wurtzite GaN, Ru_Ga center, q = +2, S = 1/2, approximate Cs symmetry / hybrid DFT (HSE06) / total gallium spin population 0.07 electrons / total nitrogen spin population 0.28 electrons / total ruthenium spin population 0.65 electrons
wurtzite AlN, (Zr_Al + C_N) complex, charge +1, spin 1/2, about C3v symmetry, nucleus: Al with 4 N at 1.88 to 1.96 Å, 7.04 Å from the atom with the most spin / hybrid DFT (HSE06) (remark: the isotropic part lacks core polarization) / isotropic component of the aluminum-27 hyperfine interaction 0.74 MHz / b(²⁷Al) = (A∥ − A_iso)/2 0.39 MHz
β-Si3N4(0001) with 6.0 Si-H and 6.0 NH per nm², Cl atom (bonded to Hf; one of 4 alike) of intact adsorbed HfCl4, coverage 0.67 per nm² / HSE06 ΔSCF on r2SCAN+rVV10 geometries (remark: its lab check passed, but had no case like this) / Cl 2p3/2 binding energy (referenced to the vacuum level of the adsorbate-free surface, calibrated to one measured line) 204.38 eV
N on O's site near the interface of amorphous HfO2 on amorphous In3GaZn2O8, 0.5 Å into the amorphous In3GaZn2O8 from interface 1, at a site bonded to 1 Ga + 1 Hf + 1 Zn / HISS (remark: one site in one model; a metastable level in HSE06; includes a wider rearrangement of the stack; not converged with the cell's size; the same calculation in HSE06 missed its lab check) / thermodynamic charge-state transition energy (+3/+2) measured from the valence band top of amorphous In3GaZn2O8 1.94 eV / thermodynamic charge-state transition energy (+2/+1) measured from the valence band top of amorphous In3GaZn2O8 2.08 eV